Calculated properties

rhombohedral GaPt6Zn8 in #148 by r²SCAN -> Vzz(Pt) -3.40 ×10²¹ V/m², platinum electric field gradient (EFG) asymmetry parameter 0.99
cubic Pt4SnSr in #216 by r²SCAN -> Vzz(Pt) -28.4 ×10²¹ V/m², platinum electric field gradient (EFG) asymmetry parameter 0.00
monoclinic Al4La3Pt2 in #12 by r²SCAN -> Vzz(Pt) -15.7 ×10²¹ V/m², platinum electric field gradient (EFG) asymmetry parameter 0.69
tetragonal Mn3Pd12Pt in #123 by r²SCAN -> Vzz(Pt) -5.53 ×10²¹ V/m², platinum electric field gradient (EFG) asymmetry parameter 0.00
monoclinic IrNa2O6Y in #14 by r²SCAN -> Vzz(Ir) -6.35 ×10²¹ V/m², iridium electric field gradient (EFG) asymmetry parameter 0.97, modulus of the iridium nuclear quadrupole coupling e²Qq/h 125 MHz, maximum iridium nuclear quadrupole resonance (NQR) frequency 71.8 MHz
rhombohedral Br3K6O in #167 by r2SCAN+rVV10 -> Vzz(K) -3.61 ×10²¹ V/m², potassium electric field gradient (EFG) asymmetry parameter 0.09, modulus of the potassium nuclear quadrupole coupling e²Qq/h 5.27 MHz, maximum potassium nuclear quadrupole resonance (NQR) frequency 2.64 MHz, Vzz(O) 0.184 ×10²¹ V/m², oxygen electric field gradient (EFG) asymmetry parameter 0.00
trigonal Au2BaCaGe2 in #164 by r²SCAN -> Vzz(Au) 27.8 ×10²¹ V/m², gold electric field gradient (EFG) asymmetry parameter 0.00, modulus of the gold nuclear quadrupole coupling e²Qq/h 368 MHz, maximum gold nuclear quadrupole resonance (NQR) frequency 184 MHz
tetragonal AuHf2Ni3 in #99 by r²SCAN -> Vzz(Au) -19.8 ×10²¹ V/m², gold electric field gradient (EFG) asymmetry parameter 0.00, modulus of the gold nuclear quadrupole coupling e²Qq/h 262 MHz, maximum gold nuclear quadrupole resonance (NQR) frequency 131 MHz